With ωB97M-V//ωB97X-D3(BJ), we obtain for gaseous Ir(allyl)2 (name: bis(allyl)iridium) (remark: spin-contaminated) an energy of the optimised cation relative to the vertically ionised molecule of -0.92 eV.